Simulation summary

According to PET-OMat-S (machine-learned potential), NaBrF2 (R-3m) (-1.2% isotropic strain within the (0001) plane) has an atomic volume of 18.8 Å^3/atom.
According to SevenNet-l3i5 (machine-learned potential), ZrNi3Ge2Si2 (Pm) has a frequency of the lowest Γ-point optical mode (negative values denote imaginary frequencies) of 50.09 1/cm.
According to hybrid DFT (HSE06), Na2MoF6 (P-31m) (+1.5% isotropic strain within the (10-10) plane) has a net magnetic moment μ of 0.22 Bohr magnetons per atom.
According to DFT (r2SCAN), Ni5Cu7 (Cmmm) (remark: doubtful) has an arithmetic mean of the Voigt and Reuss shear moduli of 73.50 GPa, a VRH-averaged elastic modulus E of 194.9 GPa, a ν_VRH of 0.326, a longitudinal sound speed in the polycrystalline material of 5.531 km/s, a polycrystalline shear wave velocity of 2.811 km/s and a θ_D from the mean sound velocity of 421.9 K.